Calculated properties

- isolated Ru adatom on Mo(110) with 25% Ge in the top layer: r2SCAN+rVV10 (remark: the added element's arrangement is assumed) d_min(adatom–Mo) at the lowest-energy adsorption site 2.38 angstrom, vertical distance above the outermost atom of the clean surface, at the minimum-energy site 1.33 angstrom, Bader charge q in the most favorable site -0.59 e, adatom local spin magnetic moment, magnitude, by Hirshfeld analysis at the energetically most favorable site 0.28 Bohr magnetons